Formula	Space group	Functional	Remark	Highest Γ-point phonon frequency [cm⁻¹]
Mg6In2N	Fm-3m, no. 225	r2SCAN	without LO-TO splitting	448